Calculations on Si₃GeO₈ (space group Pmmm, orthorhombic) (uniaxial strain ε = +1% along [100]) with r2SCAN meta-GGA yield a volume of 8.2 Å³ per atom.
Measurements on unstrained SnO2 (P42/mnm) find a band gap of 3.62 eV (300 K). Calculations on tin dioxide (space group P4₂/nmc, tetragonal) (constrained to the ZrO₂ lattice) with HSE06 hybrid DFT yield a calculated band gap of 2.18 eV.